| Formula | Symmetry | System | Method | Remark | Result |
|---|---|---|---|---|---|
| AlAs (aluminium arsenide) | - | La substitutional on Al, neutral charge state | HSE06 (partly with r²SCAN force constants) + T-matrix | not checked against measurements; from a small supercell, whose images affect the defect strongly | lowest resonant phonon-scattering frequency (sharp or broad, from the scattering phase shifts) 1.1 THz |
| amorphous mixed oxide of indium, gallium and zinc in the atomic proportions 4:1:1 | - | hydroxyl's O at interstitial H (charge -1; with two electrons trapped on metals) | HSE06 ΔSCF on r²SCAN geometries | a learned potential made the glass; some sites may ionize in a larger cell; some sites aren't minima in HSE06; most sites include a lasting rearrangement of the glass; most sites are probably less stable than at charge +1 | scatter (1σ) of the core-level O 1s binding-energy shift (over 30 sites) 0.56 eV |
| reaction Hf(CH3O)(MeCp)2* → Hf(MeCp)2* + CH3O* on Si-terminated HfSi(210) (axes b < c < a) | - | - | optB88-vdW//rev-vdW-DF2 | the same calculation in rev-vdW-DF2 missed its lab check | activation barrier from the adsorbed reactant 1.32 eV |
| one In atom on free-standing pristine monolayer WSe2 in the 1H phase, under 6% biaxial tension | - | - | RPBE on r²SCAN+rVV10 geometries | the same calculation in r2SCAN+rVV10 missed its lab check | binding energy (at its deepest site, against the free atom, positive if bound) 0.92 eV; energy relative to the free atom (at the transition state for passing through) 2.37 eV |
| monoclinic zirconium oxide | P2_1/c, No. 14 | Mn substitutional on Zr, charge -1, spin 2, about C1 symmetry, nucleus: Mn with 6 O at 1.89 to 2.28 Å, part of the defect and with the most spin | r²SCAN on HSE06 geometries | not checked against measurements | quadrupole coupling eQVzz/h of ⁵⁵Mn -39.6 MHz |
| isolated Al(ads) on biaxially strained Ru(0001) (ε = −1.5%, compressive) | - | - | GGA-PBEsol | the same calculation in r2SCAN+rVV10 missed its lab check on metal adatoms | adsorption energy from the free atom (negative if bound) -4.373 eV |
| F-decorated V_O near the interface of SiO2 on Si0.75Ge0.25(001) strained to match Si | - | depth in a-SiO2 = 0.4 Å, relative to interface 1 | HISS | one site in one model; not checked against measurements | binding energy (positive if bound) relative to a free F atom (charge +1 before and after) 7.54 eV; binding energy (positive if bound) relative to a free F atom (Fermi level at the VBM of Si0.75Ge0.25) 4.94 eV; binding energy (positive if bound) relative to a free F atom (Fermi level at mid-gap of Si0.75Ge0.25) 4.36 eV |
| clean InN(000-1)-2×2 with In adatoms | - | reaction SiH4(g) → SiH3* + H* (dissociative adsorption; SiH3 goes to the N rest atom and H to the In adatom) at an adatom and the nearest rest atom (bare In and bare N), 1.30 nm² cell | r²SCAN+rVV10 | - | Si-N distance at the transition state (a bond that the reaction forms) 1.89 Å; H-In distance at the transition state (a bond that the reaction forms) 2.43 Å; Si-H distance at the transition state (a bond that the reaction breaks) 1.58 Å; lower bound on the transition state's imaginary frequency 63 cm-1 |
| (CH3)2NNH2* → CH3N(CH2)NH2* + H* step on Mo(110) with a PhCH3 precoverage of 1.1 nm⁻² | - | cell cross-section 1.75 nm^2 | r²SCAN+rVV10//rev-vdW-DF2 | the same calculation in rev-vdW-DF2 missed its lab check on clean surfaces' barriers | activation barrier from the adsorbed reactant 0.47 eV |
| OH-terminated m-HfO2(001) (7.6 bridging OH nm⁻²) | - | surface O atom (bonded to 2 Hf, and to Mg of the adsorbate; 0.7 Å below the adsorbate-free surface's top heavy atom; one of 2 alike) beside the adsorbed product of the step O-H* + MgCp2 → O-Mg(C5H5)* + CpH, θ = 0.95 nm⁻² | r²SCAN ΔSCF on r²SCAN+rVV10 geometries | its lab check passed, but had no case like this; the product may have lower forms | core-level O 1s binding energy (from the vacuum level of the adsorbate-free surface, calibrated to one measured line) 534.80 eV; core-level O 1s binding-energy shift (relative to the substrate's own line) -0.50 eV; initial-state part of the O 1s shift (relative to the substrate's own line) -0.68 eV; final-state (screening) part of the O 1s shift (relative to the substrate's own line) 0.18 eV |
| bixbyite indium sesquioxide | - | Sn–O defect pair (Sn_In–O_i), charge 0, spin 1/2, on the In site with 6 O at a mean 2.19 Å, about C1 symmetry, nucleus: O with 1 Sn at 2.08 Å, 2 In at 2.09 to 2.16 Å and 1 O at 2.14 Å, 2.14 Å from the atom with the most spin | HSE06 hybrid DFT | this charge is never the stable one | principal ¹⁷O hyperfine value (smallest in size) -15.3 MHz; principal ¹⁷O hyperfine value (middle in size) -16.2 MHz; principal ¹⁷O hyperfine value (largest in size) -195 MHz; core-polarization part of the isotropic ¹⁷O hyperfine coupling 51.6 MHz |
| unsupported 8-cation-layer (101) slab cleaved from ferroelectric o-Hf0.5Zr0.5O2 (Pca21) | - | P ∥ c, alternating Hf/Zr planes, 3 HF(ads)/37 Å² on each face | r²SCAN+rVV10 | not checked against measurements; it may have no barrier to the lower form; only metastable | mean bond length of F bound to 1 cation (at the polarization's negative face) 1.97 Å; mean Bader charge of F bound to 1 cation (at the polarization's negative face) -0.73 e; mean bond length of F bound to 2 cations (at the polarization's negative face) 2.17 Å; mean Bader charge of F bound to 2 cations (at the polarization's negative face) -0.78 e; mean bond length of O bound to 3 cations (at the polarization's negative face) 2.09 Å; mean Bader charge of O bound to 3 cations (at the polarization's negative face) -1.30 e |
| reaction Ir(cod)(Cp)* → Ir(cyclo[CCH2CH2CHCHCH2CH2CH])(Cp)* + H* on Ir(211) precovered with 5.5 H per nm² | - | 1.82 nm² cell, cod: 1,5-cyclooctadiene | harmonic transition-state theory on RPBE//rev-vdW-DF2 | the barrier may be far too high, as the path may not begin at the reactant's lowest pose; may be too fast, as any rise to the separated fragments isn't counted | log10 of the reaction probability per collision from the gas (300 °C, if the layer doesn't block it) -15.2 |
| carbon-doped oxide (SiCOH) with one CH3 for every three Si (amorphous Si30C10O55H30 model) | - | reaction Si-CH3 + H2S → Si-SH + CH4 of one molecule with one Si-CH3 bond, at a typical Si–C linkage of 1.84 Å, target Si bonded to 3 O and 1 C, leaving C to 3 H and 1 Si, with Si–C–X angles of 110°, 111° and 111° | r²SCAN on r²SCAN+rVV10 geometries | the same calculation in r2SCAN+rVV10 missed its lab check on reaction energies; the glass is a bond-switching model | reaction energy (from the free gas and the empty glass, with the by-product removed to the gas, negative if favourable) -0.58 eV |
| vitreous Y2O3 | - | one triplet O2 molecule, lowest-energy site in one cell, centered 2.32 Å from the nearest atom of the pristine glass, shortest O–O contact 2.40 Å | rev-vdW-DF2 on r²SCAN+rVV10 geometries | not checked against measurements; a learned potential made the glass; bonds of the glass change; the search can miss sites where the gas takes an electron or reacts; the gas is partly an ion, which semilocal DFT favours; some of the gas's spin passes to the glass | solution energy (from the free gas, negative if bound) 0.49 eV |
| cubic NbC (niobium(IV) carbide) | Fm-3m, No. 225 | tensile loading in the [100] direction, uniaxial stress state | r2SCAN meta-GGA | - | strain energy (at 1% tensile strain) 2.2 meV/atom; strain energy (at 2.5% tensile strain) 12.8 meV/atom; strain energy (at 5% tensile strain) 45.9 meV/atom |
| the gas-phase ion-pair formation e⁻ + Sn(iPr)(NMe2) → Sn(iPr)⁻ + NMe2⁺ (rearranged) + e⁻ | - | - | r²SCAN-D4//ωB97X-D3(BJ) | not checked against measurements | thermochemical threshold energy at 0 K 7.38 eV |
| corundum (aluminium oxide) | - | Si–Zr defect pair (Si_Al–Zr_Al), q = 0, point group C3 | r2SCAN meta-GGA | - | mean distance from Si to 3 O neighbours (for the defect's Si) 1.717 Å; net spin moment 0 μB |
| Si (elemental silicon) | Fd-3m, No. 227 | ordered alloy formed by replacing 1 out of every 16 Si atoms with Mg, neutral Si15Mg supercell, space group F-43m, (111)[11-2] shear, all other stress components relaxed | GGA-PBEsol | the structure may change to another form before the highest stress | true shear stress (at 22.8% shear strain) 3.46 GPa |
| Si dangling bond (backed by three O) with P in place of the Si near the interface of SiO2 on Si0.5Ge0.5(001) strained to Si | - | depth in a-SiO2 = 3.2 Å, relative to interface 2 | HISS | one site in one model; not checked against measurements | passivation reaction energy (negative if exothermic) exchanging atoms with black P and Si (Fermi level at mid-gap of Si0.5Ge0.5) 1.00 eV |
| 2H-WSe2 (P63/mmc) substitutionally doped with antimony to 3.2×10²⁰ cm⁻³ (1% of the selenium sites) | - | bulk layered host at its undoped r2SCAN+rVV10 lattice constants, regularly spaced neutral dopants, without spin-orbit effects | LAK on r²SCAN+rVV10 geometries | the same calculation in HSE06 missed its lab check | theoretical change in the band gap on doping (between the host-like band edges) -0.031 eV |
| cristobalite-like germanium(IV) selenide | I-42d, No. 122 | Er substitutional on Ge | HSE06 hybrid DFT | - | distance from the Er atom to its nearest neighbour, Se (charge +1) 2.68 Å; displacement of the Er atom from the lattice site (charge +1) 1.90 Å; distance from the Er atom to its nearest neighbour, Se (charge -1) 2.69 Å; displacement of the Er atom from the lattice site (charge -1) 0.02 Å |
| Co(iPr-dad)2 adsorbed on Co/Si-terminated CoSi(100) precovered with 14.1 Si per nm² | - | 1.56 nm² cell, iPr-dad: 1,4-diisopropyl-1,4-diazabutadiene | r²SCAN+rVV10//rev-vdW-DF2 | the same calculation in rev-vdW-DF2 missed its lab check on clean surfaces; the surface itself rearranges; the energy of spin polarization is rev-vdW-DF2's; the slab's lower magnetic state isn't used | adsorption energy (negative if bound) -1.53 eV; change in adsorption energy from the clean surface (positive if weaker) 0.59 eV |
| α-quartz SiO2 | P3221 | Ga on Si's site next to Mg on Si's site, charge -1, atom: Ga with 4 O at 1.77 to 1.97 Å, part of the defect | r²SCAN ΔSCF | such values missed their lab check, which had only other elements | core-level Ga 2p binding-energy shift (relative to Ga on Si's site at charge -1) 0.89 eV; initial-state part of the Ga 2p shift (relative to Ga on Si's site at charge -1) 1.01 eV; final-state (screening) part of the Ga 2p shift (relative to Ga on Si's site at charge -1) -0.12 eV |